Simulation summary

- Na2CaSnAs2 (Pmc21): r²SCAN+rVV10 nearest neighbours (Sn–As) 2.69 Å, nearest neighbours (Na–As) 2.89 Å, nearest neighbours (Ca–As) 2.93 Å
- V2CoRh3 (Cmmm): r²SCAN energy of formation -0.34 eV/atom
- Cu4Au3Zn (Immm): r²SCAN interband ε2 (3 eV) 7.5, interband ε2 (5 eV) 4.8
- KCaAlH6 (P312): r²SCAN volume 15.3 Å³/atom
- MnCo2InN (P4/mmm): r²SCAN site moments (Mn) 2.93 μB, site moments (Co) 1.05 μB, site moments (In) -0.08 μB
- HfAgAu2 (Pmmn): r²SCAN bulk modulus 155 GPa
- Ag8ZnGa2 (C2/m): r²SCAN energy of formation 0.00 eV/atom
- Mg6Pd2Zn (P-3m1): r²SCAN volume 17.8 Å³/atom